## LaMgRhIn3 (Pmma)
r2SCAN results
electric field gradient V_zz at La: -5.80 ×10²¹ V/m²
(V_xx − V_yy)/V_zz at the La site: 0.95
unsigned quadrupole coupling constant (QCC) of La: 28.9 MHz
highest ν_NQR(La): 5.59 MHz
electric field gradient V_zz at Mg: -2.94 ×10²¹ V/m²
(V_xx − V_yy)/V_zz at the Mg site: 0.02

## Ag3O8P2Sc (C2/m, no. 12)
r2SCAN results
electric field gradient V_zz at Sc: 1.63 ×10²¹ V/m²
(V_xx − V_yy)/V_zz at the Sc site: 0.82
unsigned quadrupole coupling constant (QCC) of Sc: 8.67 MHz
highest ν_NQR(Sc): 1.72 MHz
electric field gradient V_zz at P: -0.82 ×10²¹ V/m²
(V_xx − V_yy)/V_zz at the P site: 0.26

## CSbY3 (Cmcm, no. 63)
r2SCAN results
electric field gradient V_zz at C: -0.35 ×10²¹ V/m²
(V_xx − V_yy)/V_zz at the C site: 0.09
electric field gradient V_zz at Sb: -9.14 ×10²¹ V/m²
(V_xx − V_yy)/V_zz at the Sb site: 0.27
unsigned quadrupole coupling constant (QCC) of Sb: 120 MHz
highest ν_NQR(Sb): 35.5 MHz

## Ca2FeO6Sb (I4/m, no. 87)
r2SCAN+U results
electric field gradient V_zz at Ca: -3.97 ×10²¹ V/m²
(V_xx − V_yy)/V_zz at the Ca site: 0.00
unsigned quadrupole coupling constant (QCC) of Ca: 3.92 MHz
highest ν_NQR(Ca): 0.840 MHz
electric field gradient V_zz at Fe: 0.22 ×10²¹ V/m²
(V_xx − V_yy)/V_zz at the Fe site: 0.00

## Hf-Fe-Zn compound Hf6FeZn2 (P-62m, no. 189)
r2SCAN results
electric field gradient V_zz at Fe: 7.00 ×10²¹ V/m²
(V_xx − V_yy)/V_zz at the Fe site: 0.01
electric field gradient V_zz at Zn: 6.93 ×10²¹ V/m²
(V_xx − V_yy)/V_zz at the Zn site: 0.03
unsigned quadrupole coupling constant (QCC) of Zn: 20.5 MHz
highest ν_NQR(Zn): 6.13 MHz

## La-Pd-Sn compound LaPd2Sn2 (P21/m, no. 11)
r2SCAN results
electric field gradient V_zz at La: 3.11 ×10²¹ V/m²
(V_xx − V_yy)/V_zz at the La site: 0.16
unsigned quadrupole coupling constant (QCC) of La: 15.5 MHz
highest ν_NQR(La): 3.31 MHz

## cesium sodium bismuth chloride (CsNa2BiCl6) (R3, no. 146)
r2SCAN+rVV10 results
electric field gradient V_zz at Cs: 6.34 ×10²¹ V/m²
(V_xx − V_yy)/V_zz at the Cs site: 0.00
unsigned quadrupole coupling constant (QCC) of Cs: 0.526 MHz
highest ν_NQR(Cs): 0.113 MHz
electric field gradient V_zz at Bi: -5.58 ×10²¹ V/m²
(V_xx − V_yy)/V_zz at the Bi site: 0.00

## yttrium palladium carbide (Y6Pd2C) (P21/c, no. 14)
r2SCAN results
electric field gradient V_zz at Pd: 7.46 ×10²¹ V/m²
(V_xx − V_yy)/V_zz at the Pd site: 0.07
unsigned quadrupole coupling constant (QCC) of Pd: 119 MHz
highest ν_NQR(Pd): 35.7 MHz
electric field gradient V_zz at C: -0.24 ×10²¹ V/m²
(V_xx − V_yy)/V_zz at the C site: 0.32

## AuBiSb (C2)
r2SCAN+rVV10 results
electric field gradient V_zz at Bi: 20.9 ×10²¹ V/m²
(V_xx − V_yy)/V_zz at the Bi site: 0.38
unsigned quadrupole coupling constant (QCC) of Bi: 214 MHz
highest ν_NQR(Bi): 35.2 MHz
electric field gradient V_zz at Sb: -4.96 ×10²¹ V/m²
(V_xx − V_yy)/V_zz at the Sb site: 0.75

## B2BaO5Zn (C2, no. 5)
r2SCAN results
electric field gradient V_zz at Ba: -8.19 ×10²¹ V/m²
(V_xx − V_yy)/V_zz at the Ba site: 0.42
unsigned quadrupole coupling constant (QCC) of Ba: 46.7 MHz
highest ν_NQR(Ba): 24.0 MHz
electric field gradient V_zz at Zn: 10.4 ×10²¹ V/m²
(V_xx − V_yy)/V_zz at the Zn site: 0.04

## Rh-In-Ga compound Rh6InGa5 (Cmmm, no. 65)
r2SCAN results
electric field gradient V_zz at In: -0.62 ×10²¹ V/m²
(V_xx − V_yy)/V_zz at the In site: 0.96
unsigned quadrupole coupling constant (QCC) of In: 11.5 MHz
highest ν_NQR(In): 1.77 MHz

## La-Ni-Cu compound La4Ni3Cu (Pmm2, no. 25)
r2SCAN results
electric field gradient V_zz at Cu: 5.36 ×10²¹ V/m²
(V_xx − V_yy)/V_zz at the Cu site: 0.63
unsigned quadrupole coupling constant (QCC) of Cu: 28.5 MHz
highest ν_NQR(Cu): 15.2 MHz

## Sr-Ca-Ga compound SrCaGa (I4mm, no. 107)
r2SCAN results
electric field gradient V_zz at Sr: -0.89 ×10²¹ V/m²
(V_xx − V_yy)/V_zz at the Sr site: 0.00
unsigned quadrupole coupling constant (QCC) of Sr: 6.54 MHz
highest ν_NQR(Sr): 1.09 MHz
electric field gradient V_zz at Ca: 0.78 ×10²¹ V/m²
(V_xx − V_yy)/V_zz at the Ca site: 0.00

## C9H9ClN4O (P-1, no. 2)
r2SCAN+rVV10 results
electric field gradient V_zz at O: -12.1 ×10²¹ V/m²
(V_xx − V_yy)/V_zz at the O site: 0.88
unsigned quadrupole coupling constant (QCC) of O: 7.49 MHz
highest ν_NQR(O): 2.02 MHz
electric field gradient V_zz at Cl: 34.6 ×10²¹ V/m²
(V_xx − V_yy)/V_zz at the Cl site: 0.09

## Sc-Ag-Sn compound ScAgSn2 (P4/mmm, no. 123)
r2SCAN results
electric field gradient V_zz at Sn: 18.3 ×10²¹ V/m²
(V_xx − V_yy)/V_zz at the Sn site: 0.53

## lanthanum tin antimonide (La4Sn2Sb) (I-42d, no. 122)
r2SCAN results
electric field gradient V_zz at Sb: 8.24 ×10²¹ V/m²
(V_xx − V_yy)/V_zz at the Sb site: 0.00
unsigned quadrupole coupling constant (QCC) of Sb: 108 MHz
highest ν_NQR(Sb): 32.5 MHz

## sodium strontium bromide (Na4SrBr6) (Cmcm, no. 63)
r2SCAN+rVV10 results
electric field gradient V_zz at Sr: 3.71 ×10²¹ V/m²
(V_xx − V_yy)/V_zz at the Sr site: 0.86
unsigned quadrupole coupling constant (QCC) of Sr: 27.4 MHz
highest ν_NQR(Sr): 4.28 MHz

## Li2TlNbS4 (I-42m)
r2SCAN results
electric field gradient V_zz at Nb: -3.20 ×10²¹ V/m²
(V_xx − V_yy)/V_zz at the Nb site: 0.00
unsigned quadrupole coupling constant (QCC) of Nb: 24.7 MHz
highest ν_NQR(Nb): 4.12 MHz
electric field gradient V_zz at S: -0.59 ×10²¹ V/m²
(V_xx − V_yy)/V_zz at the S site: 0.95

## Zr-Ti-Pd compound ZrTi2Pd3 (P4/mmm, no. 123)
r2SCAN results
electric field gradient V_zz at Zr: -7.44 ×10²¹ V/m²
(V_xx − V_yy)/V_zz at the Zr site: 0.00
unsigned quadrupole coupling constant (QCC) of Zr: 31.7 MHz
highest ν_NQR(Zr): 9.50 MHz
electric field gradient V_zz at Ti: 0.88 ×10²¹ V/m²
(V_xx − V_yy)/V_zz at the Ti site: 0.00

## strontium gallium germanide (Sr2Ga3Ge4) (Cmce, no. 64)
r2SCAN results
electric field gradient V_zz at Sr: -1.51 ×10²¹ V/m²
(V_xx − V_yy)/V_zz at the Sr site: 0.01
unsigned quadrupole coupling constant (QCC) of Sr: 11.1 MHz
highest ν_NQR(Sr): 1.86 MHz

## vanadium manganese germanide (V5Mn6Ge) (Cmmm, no. 65)
r2SCAN results
electric field gradient V_zz at Ge: 1.41 ×10²¹ V/m²
(V_xx − V_yy)/V_zz at the Ge site: 0.16
unsigned quadrupole coupling constant (QCC) of Ge: 6.70 MHz
highest ν_NQR(Ge): 1.11 MHz

## radium lutetium rhenium oxide (Ra2LuReO6) (Fm-3m, no. 225)
r2SCAN results
electric field gradient V_zz at Ra: 6.42 ×10²¹ V/m²
(V_xx − V_yy)/V_zz at the Ra site: 0.00
electric field gradient V_zz at Lu: -4.21 ×10²¹ V/m²
(V_xx − V_yy)/V_zz at the Lu site: 0.00
unsigned quadrupole coupling constant (QCC) of Lu: 355 MHz
highest ν_NQR(Lu): 76.1 MHz

## Y-Rh-Ga compound YRhGa6 (P4/mmm, no. 123)
r2SCAN results
electric field gradient V_zz at Y: 5.36 ×10²¹ V/m²
(V_xx − V_yy)/V_zz at the Y site: 0.00
electric field gradient V_zz at Rh: 1.27 ×10²¹ V/m²
(V_xx − V_yy)/V_zz at the Rh site: 0.00

## C7H5Br2NO2 (P-1, no. 2)
r2SCAN+rVV10 results
electric field gradient V_zz at N: -10.1 ×10²¹ V/m²
(V_xx − V_yy)/V_zz at the N site: 0.80
unsigned quadrupole coupling constant (QCC) of N: 4.99 MHz
highest ν_NQR(N): 4.73 MHz

## Mn3NRh antiperovskite
r2SCAN results
electric field gradient V_zz at N: -0.07 ×10²¹ V/m²
(V_xx − V_yy)/V_zz at the N site: 0.00
unsigned quadrupole coupling constant (QCC) of N: 0.035 MHz
highest ν_NQR(N): 0.026 MHz

## Na3N (Pnma)
r2SCAN results
electric field gradient V_zz at N: -2.16 ×10²¹ V/m²
(V_xx − V_yy)/V_zz at the N site: 0.37
unsigned quadrupole coupling constant (QCC) of N: 1.07 MHz
highest ν_NQR(N): 0.898 MHz

## F4MoO2Tl2 (Ama2, no. 40)
r2SCAN results
electric field gradient V_zz at Mo: 10.9 ×10²¹ V/m²
(V_xx − V_yy)/V_zz at the Mo site: 0.54
unsigned quadrupole coupling constant (QCC) of Mo: 5.78 MHz
highest ν_NQR(Mo): 1.65 MHz
electric field gradient V_zz at O: 5.50 ×10²¹ V/m²
(V_xx − V_yy)/V_zz at the O site: 0.22

## GeI6SrTl2 (R3, no. 146)
r2SCAN+rVV10 results
electric field gradient V_zz at Sr: 1.07 ×10²¹ V/m²
(V_xx − V_yy)/V_zz at the Sr site: 0.00
unsigned quadrupole coupling constant (QCC) of Sr: 7.93 MHz
highest ν_NQR(Sr): 1.32 MHz
electric field gradient V_zz at Ge: 0.063 ×10²¹ V/m²
(V_xx − V_yy)/V_zz at the Ge site: 0.00

## C6H5CuN4O2S (P21/c, no. 14)
r2SCAN+rVV10 results
electric field gradient V_zz at Cu: -5.65 ×10²¹ V/m²
(V_xx − V_yy)/V_zz at the Cu site: 0.47
unsigned quadrupole coupling constant (QCC) of Cu: 30.1 MHz
highest ν_NQR(Cu): 15.6 MHz
electric field gradient V_zz at S: 21.1 ×10²¹ V/m²
(V_xx − V_yy)/V_zz at the S site: 0.23

## La-Y-Mg compound LaYMg (I4mm, no. 107)
r2SCAN results
electric field gradient V_zz at Mg: -0.12 ×10²¹ V/m²
(V_xx − V_yy)/V_zz at the Mg site: 0.00
unsigned quadrupole coupling constant (QCC) of Mg: 0.601 MHz
highest ν_NQR(Mg): 0.180 MHz

## strontium tin oxide (Sr6Sn2O) (P21/c, no. 14)
r2SCAN results
electric field gradient V_zz at Sn: -3.24 ×10²¹ V/m²
(V_xx − V_yy)/V_zz at the Sn site: 0.84
electric field gradient V_zz at O: -0.103 ×10²¹ V/m²
(V_xx − V_yy)/V_zz at the O site: 0.85
unsigned quadrupole coupling constant (QCC) of O: 0.064 MHz
highest ν_NQR(O): 0.017 MHz

## C3H5N5O3Zn (Cc, no. 9)
r2SCAN+rVV10 results
electric field gradient V_zz at Zn: -3.14 ×10²¹ V/m²
(V_xx − V_yy)/V_zz at the Zn site: 0.83
unsigned quadrupole coupling constant (QCC) of Zn: 9.26 MHz
highest ν_NQR(Zn): 2.52 MHz